Computed values

According to r2SCAN, the lanthanum palladium platinum antimonide La2Pd3PtSb4 (space group No. 115) has a Drude plasma energy ħΩ_p of 3.79 eV, a root mean square (RMS) electron velocity on the Fermi surface of 6.26 ×10⁵ m/s, a figure of merit ρ0λ of 22.4 ×10⁻¹⁶ Ω m², a minimum plasma frequency of 2.84 eV, a largest principal value of ωp of 4.18 eV and a figure of merit ρλ along the optimal transport axis of 18.4 ×10⁻¹⁶ Ω m².
At the r2SCAN level, the palladium tin telluride Pd15Sn4Te (space group No. 123) shows a Drude plasma energy ħΩ_p of 2.61 eV, a root mean square (RMS) electron velocity on the Fermi surface of 4.26 ×10⁵ m/s, a figure of merit ρ0λ of 32.4 ×10⁻¹⁶ Ω m², a minimum plasma frequency of 1.94 eV, a largest principal value of ωp of 2.89 eV and a figure of merit ρλ along the optimal transport axis of 26.8 ×10⁻¹⁶ Ω m².
According to r2SCAN, the cobalt aluminum silicide Co3Al2Si (space group No. 123) has a Drude plasma energy ħΩ_p of 4.73 eV, a root mean square (RMS) electron velocity on the Fermi surface of 5.25 ×10⁵ m/s, a figure of merit ρ0λ of 12.8 ×10⁻¹⁶ Ω m², a minimum plasma frequency of 4.30 eV, a largest principal value of ωp of 4.94 eV and a figure of merit ρλ along the optimal transport axis of 11.4 ×10⁻¹⁶ Ω m².
According to r2SCAN, Sc5Pd4In (space group P4/mmm) has a Drude plasma energy ħΩ_p of 5.27 eV, a root mean square (RMS) electron velocity on the Fermi surface of 5.73 ×10⁵ m/s, a figure of merit ρ0λ of 10.6 ×10⁻¹⁶ Ω m², a minimum plasma frequency of 4.75 eV, a largest principal value of ωp of 5.52 eV and a figure of merit ρλ along the optimal transport axis of 9.64 ×10⁻¹⁶ Ω m².
At the r2SCAN+rVV10 level, the calcium magnesium nitride Ca3MgN2 (space group No. 12) shows a Drude plasma energy ħΩ_p of 2.45 eV, a root mean square (RMS) electron velocity on the Fermi surface of 4.46 ×10⁵ m/s, a figure of merit ρ0λ of 37.6 ×10⁻¹⁶ Ω m², a minimum plasma frequency of 0.94 eV, a largest principal value of ωp of 3.40 eV and a figure of merit ρλ along the optimal transport axis of 19.7 ×10⁻¹⁶ Ω m².
According to r2SCAN, the Zr-Cu-Sn compound Zr3Cu4Sn4 (space group No. 71) has a Drude plasma energy ħΩ_p of 3.10 eV, a root mean square (RMS) electron velocity on the Fermi surface of 3.72 ×10⁵ m/s, a figure of merit ρ0λ of 20.9 ×10⁻¹⁶ Ω m², a minimum plasma frequency of 2.91 eV, a largest principal value of ωp of 3.41 eV and a figure of merit ρλ along the optimal transport axis of 17.2 ×10⁻¹⁶ Ω m².
At the r2SCAN level, the sodium scandium protactinium selenide Na2ScPaSe4 (space group No. 10) shows a Drude plasma energy ħΩ_p of 1.10 eV, a root mean square (RMS) electron velocity on the Fermi surface of 1.82 ×10⁵ m/s, a figure of merit ρ0λ of 77.4 ×10⁻¹⁶ Ω m², a minimum plasma frequency of 0.18 eV, a largest principal value of ωp of 1.56 eV and a figure of merit ρλ along the optimal transport axis of 41.2 ×10⁻¹⁶ Ω m².
According to r2SCAN, Ti2MnCoIr2Ga2 (space group No. 115) has a Drude plasma energy ħΩ_p of 2.52 eV, a root mean square (RMS) electron velocity on the Fermi surface of 3.31 ×10⁵ m/s, a figure of merit ρ0λ of 28.8 ×10⁻¹⁶ Ω m², a minimum plasma frequency of 2.46 eV, a largest principal value of ωp of 2.62 eV and a figure of merit ρλ along the optimal transport axis of 28.0 ×10⁻¹⁶ Ω m².